First-principles data

Calculations on adsorbed SiHCl₂ on the silicon-terminated (210) surface of TiSi (indexed with b < c < a) with RPBE//rev-vdW-DF2 (remark: the same calculation in rev-vdW-DF2 missed its lab check) yield a ΔE_form with HCl, SiH₄ and H₂ gases as the energy reference of -1.87 eV.
With rev-vdW-DF2, we obtain for an ordered monolayer of the thiol C18H38S (R-SH → RS* + ½ H2, R = octadecyl) on clean Pt(111) (Γ = 5 molecules nm⁻², 1/cell) (remark: this kind of calculation missed its lab check) a SAM thickness (uncoated surface's top atom to molecules' top atom, H atoms excluded) of 21.4 Å.
With r²SCAN + Boltzmann transport, we obtain for D019 Ir₃Mo (remark: this method missed its lab check) an electron mean free path λ along a at 295 K, from the ρλ product and the phonon-limited resistivity of 6.46 nm, an EMFP at 295 K, ∥ c (ρλ product / phonon-limited resistivity) of 5.89 nm, an electron mean free path along [100], weighted by contribution to the current, at 295 K of 7.52 nm and a current-weighted average electronic mean free path in the c direction at 295 K of 7.31 nm.
With RPBE on rescaled rev-vdW-DF2 geometries, we obtain for a substitutional N impurity at a lattice site 2.2 Å beneath the (110) surface of W (nitrogen relaxes away from the ideal site) (remark: the same calculation in rev-vdW-DF2 missed its lab check on pure metals) a reaction energy of N-for-W substitution by NH₃ gas, with 3/2 H₂(g) and solid W as by-products of 3.01 eV and an energy of segregation from the corresponding site 4.4 Å deep to this site (negative if favorable) of -0.30 eV.
Calculations on the surface reaction MoO₂Br₂_ads → MoOBr₂_ads + O_ads on Mo(110) with 6.2 × 10¹⁴ cm⁻² of preadsorbed O (slab area 1.12 × 10⁻¹⁴ cm² per cell) with rev-vdW-DF2 (remark: this method missed its lab check on clean surfaces' barriers; the layer rearranges into a higher form than its reference, and a lower one may exist) yield a saddle-point energy with respect to the gaseous reactant of -3.68 eV and a change in transition-state energy from the clean surface, with both energies relative to the gas of 1.40 eV.
With HISS, we obtain for an O vacancy–H complex near the amorphous Al₂O₃/bixbyite In₂O₃(001) interface (in the bixbyite In₂O₃ region, d = 2.4 Å from interface 1) (remark: one site in one model; the passivant doesn't stay bonded at the defect; its depth differs with its charge; not checked against measurements) a H binding energy E_b (vs. free atom, E_F at the bixbyite In₂O₃ VBM, positive = bound) of 5.63 eV and a BE w.r.t. free H atom (positive = bound, midgap E_F in bixbyite In₂O₃) of 3.85 eV.
Calculations on the reaction Si-N + HCl → Si-Cl + H-N of one molecule with one Si-N bond in hydrogenated amorphous silicon carbonitride (SiCN:H) with 39% H (modelled as Si36N22C28H54) (at one 1.79 Å bond picked for a low product and as typical, with the attacked Si bonded to 4 N, and the leaving N to 3 Si at angles of 112° and 127° to the bond) with r²SCAN on r²SCAN+rVV10 geometries (remark: not checked against measurements; the glass is a bond-switching model) yield an energy of the unreacted molecule adjacent to the bond vs. the isolated molecule and guest-free glass of -0.12 eV.
With r2SCAN, we obtain for a Ga atom (bonded to 5 O; 3.61 Å from the defect) at interstitial H (charge +1; as a hydroxyl; nearest metals Ga at 2.5 Å, In at 2.7 Å, Zn at 3.0 Å, In at 3.2 Å and Ga at 3.6 Å) in amorphous InGaZnO₄ generated with a cooling rate of 270 K/ps (remark: such values missed their lab check; a learned potential made the glass; the sign means little, as η is near 1) a quadrupole interaction constant C_Q of the ⁷¹Ga nucleus of 7.4 MHz and a η_Q of 0.97.